Calculated properties

[B3LYP-D4/C-PCM] the third transition state in the aqueous cleavage of the Si-Ge bond of SiH2(GeH3)-GeH3 (a cluster model of SiGe) by HF2⁻, no further explicit waters, etchant at 1 mol/L, associative path; at this point: H transfer: Si(central)–Ge(leaving) bond length = 3.854 Å, magnitude of the imaginary frequency ν‡ = 1054 cm⁻¹
[ωB97X-D3(BJ)] gaseous Si(GeH3)(NMe2)3, name: tris(dimethylamino)(germyl)silane: distance between Si and Ge = 2.376 Å, Si(center)–N(ligand) distance = 1.718 Å, Ge-Si-N bond angle = 108 degrees, N–Si–N interatomic angle = 111 degrees
[B3LYP-D4/C-PCM] first intermediate in the aqueous cleavage of the Si-Ge bond of Si(GeH3)3-GeH3 (a cluster model of SiGe) by F⁻ with NH4⁺, 3 further explicit waters, etchant at 1 mol/L, its parts already together, associative path; at this point: adduct: Si(central)–Ge(leaving) bond length = 2.396 Å, interatomic distance between Si and F in the new bond = 1.867 Å, ∠(new ligand–central atom–leaving group) = 91 degrees
[B3LYP-D4/C-PCM] intermediate in the aqueous oxidation of the Si-Ge bond of Si(OH)3-GeH3 (a cluster model of SiGe) by H2O2 with HCl, 3 further explicit waters, etchant at 1 mol/L, its parts already together, multistep oxidation; at this point: adduct: Si(central)–Ge(leaving) bond length = 2.402 Å
[B3LYP-D4/C-PCM] the third transition state in the aqueous cleavage of the Si-Ge bond of Si(OH)2-Ge on an edge of a ten-atom cage cut from silicon and capped with H, as on a (100) face, with Si elsewhere (a cluster model of SiGe) by OH⁻, 3 further explicit waters, etchant at 1 mol/L, associative path; at this point: H transfer: Si(central)–Ge(leaving) bond length = 4.225 Å, magnitude of the imaginary frequency ν‡ = 1435 cm⁻¹
[B3LYP-D4/C-PCM] first TS of aqueous HO2⁻-mediated Si-Ge bond oxidation in the SiGe model cluster SiH2(GeH3)-GeH3, 2 further explicit waters, etchant at 1 mol/L, multistep oxidation; at this point: Si-O forms: Si(central)–Ge(leaving) bond length = 2.388 Å, magnitude of the imaginary frequency ν‡ = 90 cm⁻¹, length of the forming Si–O bond = 2.330 Å, entering group–reaction centre–leaving group angle = 82 degrees
[B3LYP-D4/C-PCM] first intermediate in the aqueous oxidation of the Si-Ge bond of SiH(OH)2-GeH3 (a cluster model of SiGe) by H2O2 with HCl, 3 further explicit waters, etchant at 1 mol/L, its parts already together, multistep oxidation; at this point: adduct: Si(central)–Ge(leaving) bond length = 2.400 Å
[B3LYP-D4/C-PCM] first transition state in the aqueous oxidation of the Si-Ge bond of SiF3-Ge(SiH3)3 (a cluster model of SiGe) by peracetic acid, 3 further explicit waters, etchant at 1 mol/L, multistep oxidation; at this point: Si-O forms and H transfer: Si(central)–Ge(leaving) bond length = 2.378 Å, magnitude of the imaginary frequency ν‡ = 379 cm⁻¹, length of the forming Si–O bond = 2.114 Å, entering group–reaction centre–leaving group angle = 89 degrees
[B3LYP-D4/C-PCM] the first intermediate in the aqueous cleavage of the Si-Ge bond of Si(GeH3)(OH)2-GeH3 (a cluster model of SiGe) by water, 2 further explicit waters, in pure water, associative path; at this point: adduct: Si(central)–Ge(leaving) bond length = 2.503 Å